- CsPbIBr2 in P4/mmm: MACE-MPA-0 (machine-learned potential) (remark: doubtful: the cell and its end members may not have kept one structure) mixing energy relative to CsPbBr3 and CsPbI3 in the Pm-3m structure 1.446 meV/atom